Computed values

1. Cu (Fm-3m), solute Mn on the (111) surface, unreconstructed, with the A step (close-packed, with a square microfacet), on the vicinal (557) surface with terraces 12.4 Å wide, one Mn per 7.6 Å of step, with Mn in place of a top-layer Cu atom in the terrace's middle: r2SCAN+rVV10 on rescaled PBEsol geometries magnetic moment of Mn 4.1 μB
2. Ru (P6$_3$/mmc), Mn on Ru's site at the top of the slip by 1/3[-12-10] on (10-10): r²SCAN magnetic moment of Mn (on the site nearest the fault plane) 3.43 μB, magnetic moment of Mn (far from the fault) 3.10 μB
3. TiSi$_2$ (Fddd), migration of the Mn interstitial, cell setting with a < b < c: PBEsol on r2SCAN geometries magnetic moment of Mn (at the transition state) 0.0 μB